compound & symmetry & system & theory & remark & result \\
\hline
monoclinic zirconium(IV) oxide & - & substitutional Si impurity at the Zr site, ground-state configuration in each charge state & HSE06 & the supercell may bias an open shell's anisotropy; not checked against measurements & lowest principal value of the elastic dipole tensor for q = +1, E$_{F}$ = E$_{VBM}$ (positive = expansive) -12.1 eV; elastic dipole tensor, middle principal component, q = +1, E$_{F}$ at VBM, positive if the defect expands the lattice 7.4 eV; largest elastic dipole eigenvalue at charge +1, Fermi energy at the valence-band maximum (positive if the lattice expands) 15.6 eV \\
diamond cubic elemental silicon & Fd$\bar{3}$m & As-vacancy complex, ground-state configuration in each charge state & HSE06 & - & lowest principal value of the elastic dipole tensor for q = +1, E$_{F}$ = E$_{VBM}$ (positive = expansive) -17.9 eV; elastic dipole tensor, middle principal component, q = +1, E$_{F}$ at VBM, positive if the defect expands the lattice -7.2 eV; largest elastic dipole eigenvalue at charge +1, Fermi energy at the valence-band maximum (positive if the lattice expands) 3.8 eV \\
hcp cobalt metal & - & F interstitial defect, in the most stable geometry along its diffusion pathway & PBEsol & a rival form or path lies close; the same calculation in RPBE missed its lab check & lowest eigenvalue of the elastic dipole tensor (positive for lattice expansion) 20.3 eV; P$_{2}$, elastic dipole tensor eigenvalue with P$_{1}$ ≤ P$_{2}$ ≤ P$_{3}$ (positive for expansion) 20.3 eV; largest principal value of the elastic dipole tensor (positive for lattice expansion) 25.4 eV \\
rutile tin(IV) oxide & P4$_{2}$/mnm & Cu interstitial defect, in the most stable geometry along its diffusion pathway & r2SCAN & the supercell may bias an open shell's anisotropy; not checked against measurements & lowest principal value of the elastic dipole tensor for q = +2, E$_{F}$ = E$_{VBM}$ (positive = expansive) 6.2 eV; elastic dipole tensor, middle principal component, q = +2, E$_{F}$ at VBM, positive if the defect expands the lattice 9.8 eV; largest elastic dipole eigenvalue at charge +2, Fermi energy at the valence-band maximum (positive if the lattice expands) 14.1 eV \\
β-gallium sesquioxide & - & Al interstitial defect, in the most stable geometry along its diffusion pathway & PBEsol & a rival form or path lies close; not checked against measurements & lowest principal value of the elastic dipole tensor for q = +3, E$_{F}$ = E$_{VBM}$ (positive = expansive) 5.0 eV; elastic dipole tensor, middle principal component, q = +3, E$_{F}$ at VBM, positive if the defect expands the lattice 12.9 eV; largest elastic dipole eigenvalue at charge +3, Fermi energy at the valence-band maximum (positive if the lattice expands) 19.6 eV \\
diamond-cubic germanium & - & substitutional Mn, ground-state configuration in each charge state & r2SCAN & - & lowest principal value of the elastic dipole tensor for q = -1, E$_{F}$ = E$_{VBM}$ (positive = expansive) -2.3 eV; elastic dipole tensor, middle principal component, q = -1, E$_{F}$ at VBM, positive if the defect expands the lattice 3.7 eV; largest elastic dipole eigenvalue at charge -1, Fermi energy at the valence-band maximum (positive if the lattice expands) 3.7 eV \\
zinc-blende GaAs & F-43m & vacancy of As next to interstitial H, in its lowest form at each charge & DD-r2SCAN & - & lowest principal value of the elastic dipole tensor for q = +2, E$_{F}$ = E$_{VBM}$ (positive = expansive) 4.6 eV; elastic dipole tensor, middle principal component, q = +2, E$_{F}$ at VBM, positive if the defect expands the lattice 6.1 eV; largest elastic dipole eigenvalue at charge +2, Fermi energy at the valence-band maximum (positive if the lattice expands) 6.1 eV \\
beta-Si3N4 & P63/m & As on N's site next to a vacancy of N, in the lowest form on its migration path & r2SCAN & not checked against measurements & lowest principal value of the elastic dipole tensor for q = +1, E$_{F}$ = E$_{VBM}$ (positive = expansive) 1.1 eV; elastic dipole tensor, middle principal component, q = +1, E$_{F}$ at VBM, positive if the defect expands the lattice 20.0 eV; largest elastic dipole eigenvalue at charge +1, Fermi energy at the valence-band maximum (positive if the lattice expands) 33.0 eV \\
cubic Y2O3 & Ia-3 & interstitial Mg, in the lowest form on its migration path & r2SCAN & a rival form or path lies close; not checked against measurements & lowest principal value of the elastic dipole tensor for q = +2, E$_{F}$ = E$_{VBM}$ (positive = expansive) 8.3 eV; elastic dipole tensor, middle principal component, q = +2, E$_{F}$ at VBM, positive if the defect expands the lattice 9.3 eV; largest elastic dipole eigenvalue at charge +2, Fermi energy at the valence-band maximum (positive if the lattice expands) 11.6 eV \\
indium gallium zinc oxide & P2/m & substitutional Hf impurity at the In site neighboring a F interstitial defect, ordered-cation model, ground-state structure for each q & HSE06 & not checked against measurements & lowest eigenvalue of the elastic dipole tensor in charge state 0 (positive for lattice expansion) 0.3 eV; second-largest principal component of the elastic dipole tensor for charge state 0 (positive if the defect expands the lattice) 5.3 eV; maximum eigenvalue of the elastic dipole tensor P$_{ij}$ for q = 0 (positive = expansive) 6.2 eV \\
sapphire (aluminum(III) oxide) & - & Br interstitial defect, in the most stable geometry along its diffusion pathway & PBEsol & a rival form or path lies close; not checked against measurements & lowest principal value of the elastic dipole tensor for q = +1, E$_{F}$ = E$_{VBM}$ (positive = expansive) 26.4 eV; elastic dipole tensor, middle principal component, q = +1, E$_{F}$ at VBM, positive if the defect expands the lattice 41.6 eV; largest elastic dipole eigenvalue at charge +1, Fermi energy at the valence-band maximum (positive if the lattice expands) 48.1 eV \\
bcc molybdenum & - & Ru-vacancy complex, in the most stable geometry along its diffusion pathway & r2SCAN & a rival form or path lies close; the same calculation in PBEsol missed its lab check & lowest eigenvalue of the elastic dipole tensor (positive for lattice expansion) -13.4 eV; P$_{2}$, elastic dipole tensor eigenvalue with P$_{1}$ ≤ P$_{2}$ ≤ P$_{3}$ (positive for expansion) -12.8 eV; largest principal value of the elastic dipole tensor (positive for lattice expansion) -12.8 eV \\
wurtzite gallium mononitride & P6$_{3}$mc & substitutional O impurity at the N site neighboring a F interstitial defect, ground-state configuration in each charge state & HSE06 & not checked against measurements & lowest eigenvalue of the elastic dipole tensor in charge state 0 (positive for lattice expansion) 8.2 eV; second-largest principal component of the elastic dipole tensor for charge state 0 (positive if the defect expands the lattice) 8.2 eV; maximum eigenvalue of the elastic dipole tensor P$_{ij}$ for q = 0 (positive = expansive) 16.5 eV \\
wurtzite AlN & P63mc & interstitial C, in its lowest form at each charge & HSE06 & not checked against measurements & lowest principal value of the elastic dipole tensor for q = +1, E$_{F}$ = E$_{VBM}$ (positive = expansive) 12.0 eV; elastic dipole tensor, middle principal component, q = +1, E$_{F}$ at VBM, positive if the defect expands the lattice 14.7 eV; largest elastic dipole eigenvalue at charge +1, Fermi energy at the valence-band maximum (positive if the lattice expands) 24.7 eV \\
monoclinic hafnium(IV) oxide & P2$_{1}$/c & C interstitial defect, in the most stable geometry along its diffusion pathway & HSE06 & a rival form or path lies close; not checked against measurements & lowest principal value of the elastic dipole tensor for q = +4, E$_{F}$ = E$_{VBM}$ (positive = expansive) 11.8 eV; elastic dipole tensor, middle principal component, q = +4, E$_{F}$ at VBM, positive if the defect expands the lattice 13.7 eV; largest elastic dipole eigenvalue at charge +4, Fermi energy at the valence-band maximum (positive if the lattice expands) 27.5 eV \\
zinc-blende SiGe & F-43m & Y on Si's site, an ordered alloy, in its lowest form at each charge & HSE06 & not checked against measurements & lowest principal value of the elastic dipole tensor for q = +1, E$_{F}$ = E$_{VBM}$ (positive = expansive) 3.1 eV; elastic dipole tensor, middle principal component, q = +1, E$_{F}$ at VBM, positive if the defect expands the lattice 6.5 eV; largest elastic dipole eigenvalue at charge +1, Fermi energy at the valence-band maximum (positive if the lattice expands) 11.7 eV \\
MgO & Fm-3m & vacancy of Mg, in its lowest form at each charge & HSEsol & the supercell may bias an open shell's anisotropy; not checked against measurements & lowest eigenvalue of the elastic dipole tensor in charge state 0 (positive for lattice expansion) -0.2 eV; second-largest principal component of the elastic dipole tensor for charge state 0 (positive if the defect expands the lattice) 3.1 eV; maximum eigenvalue of the elastic dipole tensor P$_{ij}$ for q = 0 (positive = expansive) 3.1 eV \\
zinc-blende gallium monophosphide & F$\bar{4}$3m & substitutional O impurity at the P site, ground-state configuration in each charge state & DD-r2SCAN & not checked against measurements & lowest eigenvalue of the elastic dipole tensor in charge state 0 (positive for lattice expansion) -10.9 eV; second-largest principal component of the elastic dipole tensor for charge state 0 (positive if the defect expands the lattice) -10.9 eV; maximum eigenvalue of the elastic dipole tensor P$_{ij}$ for q = 0 (positive = expansive) 0.8 eV \\
wurtzite zinc monoxide & - & substitutional Ga impurity at the Zn site neighboring a vacancy on the Zn sublattice, in the most stable geometry along its diffusion pathway & PBEsol & a rival form or path lies close; not checked against measurements & lowest principal value of the elastic dipole tensor for q = -1, E$_{F}$ = E$_{VBM}$ (positive = expansive) -1.3 eV; elastic dipole tensor, middle principal component, q = -1, E$_{F}$ at VBM, positive if the defect expands the lattice -0.8 eV; largest elastic dipole eigenvalue at charge -1, Fermi energy at the valence-band maximum (positive if the lattice expands) -0.1 eV \\
C & Fd-3m & Ge on C's site next to interstitial H, in its lowest form at each charge & r2SCAN & - & lowest principal value of the elastic dipole tensor for q = +1, E$_{F}$ = E$_{VBM}$ (positive = expansive) 35.4 eV; elastic dipole tensor, middle principal component, q = +1, E$_{F}$ at VBM, positive if the defect expands the lattice 35.8 eV; largest elastic dipole eigenvalue at charge +1, Fermi energy at the valence-band maximum (positive if the lattice expands) 59.1 eV \\
rutile germanium(IV) oxide & - & substitutional Mo impurity at the Ge site, ground-state configuration in each charge state & HSE06 & not checked against measurements & lowest principal value of the elastic dipole tensor for q = +2, E$_{F}$ = E$_{VBM}$ (positive = expansive) 4.1 eV; elastic dipole tensor, middle principal component, q = +2, E$_{F}$ at VBM, positive if the defect expands the lattice 11.0 eV; largest elastic dipole eigenvalue at charge +2, Fermi energy at the valence-band maximum (positive if the lattice expands) 16.5 eV \\
θ-copper dialuminide & - & substitutional Ge impurity at the Cu site & r2SCAN & not checked against measurements & lowest eigenvalue of the elastic dipole tensor (positive for lattice expansion) 4.3 eV; P$_{2}$, elastic dipole tensor eigenvalue with P$_{1}$ ≤ P$_{2}$ ≤ P$_{3}$ (positive for expansion) 4.3 eV; largest principal value of the elastic dipole tensor (positive for lattice expansion) 8.7 eV \\
4H-carborundum & - & substitutional S impurity at the C site, ground-state configuration in each charge state & DD-r2SCAN & not checked against measurements & lowest principal value of the elastic dipole tensor for q = +1, E$_{F}$ = E$_{VBM}$ (positive = expansive) 11.3 eV; elastic dipole tensor, middle principal component, q = +1, E$_{F}$ at VBM, positive if the defect expands the lattice 15.9 eV; largest elastic dipole eigenvalue at charge +1, Fermi energy at the valence-band maximum (positive if the lattice expands) 17.5 eV \\
ZB indium monophosphide & - & vacancy on the P sublattice neighboring a H interstitial defect, ground-state configuration in each charge state & r2SCAN & - & lowest principal value of the elastic dipole tensor for q = +2, E$_{F}$ = E$_{VBM}$ (positive = expansive) 4.5 eV; elastic dipole tensor, middle principal component, q = +2, E$_{F}$ at VBM, positive if the defect expands the lattice 5.7 eV; largest elastic dipole eigenvalue at charge +2, Fermi energy at the valence-band maximum (positive if the lattice expands) 5.7 eV \\